Within ωB97X-D3(BJ), gaseous TeH(NEtMe) (name: (ethylmethylamido)hydridotellurium) is found to have a Te-H distance (center to ligand) of 1.671 Å, a Te-N distance of 2.009 Å and a H-Te-N angle of 97 degrees.